triclinic MgSb4O8 (#2), in the MgBi4O8 lattice by HSE06 => calculated VBM–CBM gap 2.5 eV